We ran GGA-PBEsol on wurtzite-structure GaN with 16.7% of its cation sites occupied by In ((0001) film, biaxial strain ε = 0%, one Ga$_{40}$In$_8$N$_{48}$ quasirandom cell, lowest-lying unconstrained +P to −P path found, 48 f.u.) (remark: not checked against measurements) and found that its polarization reversal barrier is 111.8 meV per formula unit.
We ran HSE06-D3(BJ)//r2SCAN+rVV10 on the reaction O-AlMe(OiPr)* + H2O → O-Al(OH)(OiPr)* + CH4 (co-reactant's ligand exchange; following O-H* + AlMe2(OiPr) → O-AlMe(OiPr)* + CH4; the grafted Al is bonded to one O and one OH of the surface) on monoclinic HfO$_2$(-111) with hydroxyl coverages of 2.3 OH/nm² (terminal) and 2.3 OH/nm² (bridging) (cell cross-section 1.31 nm² parallel to the surface) (remark: r2SCAN+rVV10 missed its lab check on barriers; a higher saddle may lie on the way; the barrier may be largely the molecule's release from another site) and found that its activation energy from the adsorbed state is 1.81 eV, its E$_{TS}$ − E(separated reactants) is 0.49 eV and its reverse barrier from the adsorbed products is 2.14 eV.
We ran harmonic transition-state theory on r2SCAN+rVV10//rev-vdW-DF2 on the reaction AlCl3* → AlCl2* + Cl* on Al/Sc-terminated Al3Sc(111) precovered with 2.5 (MeCp) per nm² (2.03 nm² cell) (remark: the same calculation in rev-vdW-DF2 missed its lab check on clean surfaces' barriers; the surface itself rearranges; the layer rearranges into a higher form than its reference, and a lower one may exist; an adsorbed state may be short-lived; it may split as it lands; the saddle has no imaginary mode on a rigid slab; may include a further rebuilding of the surface; may be too fast, as any rise to the separated fragments isn't counted) and found that its decadic logarithm of the forward rate coefficient in s⁻¹ at 200 °C is 11.8, its decadic logarithm of the forward rate coefficient in s⁻¹ at 300 °C is 11.9 and its decadic logarithm of the forward rate coefficient in s⁻¹ at 400 °C is 11.9.
When an ordered monolayer of the phosphonic acid C4H11O3P (R-PO(OH)2 → RPO3H* + ½ H2, R = butyl) on bare WC(0001), ending in W (molecules packed at 3.9 per nm², 2 to a cell) is calculated with optB88-vdW on rev-vdW-DF2 geometries (remark: this kind of calculation missed its lab check; such changes were mostly too negative; noisy by about 0.05 eV), the ΔΦ is -2.74 eV.
We ran ωB97X-D3(BJ) on the gas-phase abstraction SiH3N(CH3)2 + NH2 → SiH3N(CH2)(CH3) + NH3 and found that its C–H bond distance (reacting bond, first reactant) is 1.11 angstrom, its MBO of the reacting C–H bond in reactant 1 is 0.96 and its Hirshfeld atomic charge of the carbon at the reaction centre in the first reactant is -0.06 e.
We ran r2SCAN+rVV10 on the band of the O-H stretch of weakly hydrogen-bonded OH bonded to Si (one mode per cell) at the reacting site after the step O-H* + Mo(NMe2)4 → O-Mo(NMe2)3* + HNMe2 on OH-terminated α-cristobalite SiO$_2$(101) with 4.9 single Si-OH groups per nm² (cell covering 1.6 square nanometres) (remark: not checked against measurements; the product may have lower forms) and found that its surface-normal component of the infrared intensity per cell is 0.1 km/mol.
When the first transition state in the aqueous cleavage of the Si-N bond of SiF3-N(CH3)SiH3 (a cluster model of SiCN) by H3PO4 (3 further explicit waters, etchant at 1 mol/L, associative path; at this point: Si-O forms) is calculated with ωB97M-V/SMD//B3LYP-D4, the Wiberg bond index of the Si–N bond to the leaving group is 0.83, the IAO atomic charge at the Si centre is 2.01 e, the leaving-nitrogen IAO charge is -1.04 e and the Wiberg bond order of the Si–O bond being formed is 0.18.
When gaseous PMe2(NEtMe) (name: (ethylmethylamino)dimethylphosphine) is calculated with G0W0@ωB97X-D3(BJ)//ωB97X-D3(BJ), the electron binding energy of occupied level 7, numbered downward from the highest with degenerate levels taken together is 13.8 eV, the electron binding energy of occupied level 8, numbered downward from the highest with degenerate levels taken together is 14.1 eV, the electron binding energy of occupied level 9, numbered downward from the highest with degenerate levels taken together is 14.5 eV, the electron binding energy of occupied level 10, numbered downward from the highest with degenerate levels taken together is 14.7 eV, the electron binding energy of occupied level 11, numbered downward from the highest with degenerate levels taken together is 15.2 eV and the electron binding energy of occupied level 12, numbered downward from the highest with degenerate levels taken together is 15.9 eV.
When CH$_3$CH$_2$I(a) → C$_2$H$_5$(a) + I(a) on Ru(0001) precovered with 2.9 trimethylenemethane/nm² (1.02 nm² cell, tmm: trimethylenemethane) is calculated with rev-vdW-DF2, the C-I bond length in the transition state (breaking bond) is 2.74 angstrom, the rigid-slab imaginary frequency at the first-order saddle point, given as a positive number is 223 cm⁻¹, the net QTAIM charge on the adsorbate in the transition state is -0.15 e and the ΔZPE‡ (forward) is -0.07 eV.
When the etch step *SnF2 + *O + HF(g) + HF(g) → *SnF2-F + *O-H + HF(g) (HF splitting its H-F bond over SnF2 and O, with a second HF as the proton's relay) on fluorinated rutile SnO$_2$(110) with 4.7 terminal and 4.7 bridging F per nm² (initial-state d(Sn–O) = 2.02, 2.02, 2.03, 2.03 Å, d(Sn–F) = 2.08, 2.08 Å, 1.29 nm² surface cell) is calculated with r2SCAN+rVV10 (remark: sensitive to the slab's thickness; charges from the smooth valence density), the net atomic charge of the reacting O in the TS from Bader analysis is -1.29 e and the net atomic charge of the reacting Sn in the TS from Bader analysis is 2.64 e.
We ran HSE on an O vacancy with added 2 H near the interface of SiO2 on Si(001) (model 3) (5.6 Å from interface 1 on the amorphous SiO$_2$ side) (remark: one site in one model; one charge is only metastable; the passivant doesn't stay bonded at the defect; includes a wider rearrangement of the stack; its rebonding leaves an atom further out short of a bond; the defect moves or rebonds away from this site; this method missed its lab check) and found that its Fermi energy relative to the Si VBM at which charge states +4 and 0 are equally stable is -1.37 eV.
We ran rev-vdW-DF2 on the reaction MoI$_4$(g) + 8 SiH$_3$Cl(g) → MoSi$_2$(s) + 4 SiCl$_2$(g) + 2 SiI$_2$(g) + 12 H$_2$(g) (remark: this method missed its lab check, putting depositions too far uphill) and found that its electronic contribution to the reaction energy is 4.21 eV, its thermodynamic driving force as ΔG of reaction at 200 °C, each gas at 1 bar is -1.56 eV, its thermodynamic driving force as ΔG of reaction at 300 °C, each gas at 1 bar is -2.63 eV and its thermodynamic driving force as ΔG of reaction at 400 °C, each gas at 1 bar is -3.70 eV.
We ran r2SCAN+rVV10//rev-vdW-DF2 on IrO(cod)* → IrO* + cod* on the Ir(100) surface (cod: 1,5-cyclooctadiene) (remark: this method puts whole depositions too far uphill) and found that its reaction energy relative to isolated adsorbed species, without coadsorbate interactions is -0.86 eV.
We ran r2SCAN-D4//ωB97X-D3(BJ) on the reactant complex of the gas-phase abstraction Ni(tmeda)Cl2 + F → Ni(CH3N(CH2)CH2CH2N(CH3)CH3)Cl2 + HF (doublet; tmeda: tetramethylethylenediamine) (remark: not checked against measurements; spin-contaminated) and found that its H(298 K) − ΣH(free reactants, 298 K) is -257.2 kJ/mol.
When perovskite CaTiO3 with 1 Zn for Ti and 2 La for Ca in 8 formula units (lowest arrangement found, stress-free, space group P1, pseudocubic axes a ≤ b ≤ c) is calculated with r2SCAN+rVV10 (remark: not checked against measurements; the perovskite cell's tilts and polarity may come from its cation order), the mean interoctahedral B–X–B bond angle is 154.5 degrees and the maximum absolute deviation of the lattice angles α, β, γ from 90° is 0.8 degrees.
When a surface W atom (bonded to 10 W, and to O and C of the adsorbate; 0.1 Å above the adsorbate-free surface's top heavy atom; one of 2 alike) beside intact adsorbed RuCpEt(CO)2 on bare W(110) (coverage 0.88 per nm²) is calculated with r2SCAN+rVV10, the shortest W–W bond length is 2.65 angstrom, the longest W-W bond distance is 3.20 angstrom, the W–O bond length to the adsorbate is 2.15 angstrom and the W–C bond length to the adsorbate is 2.22 angstrom.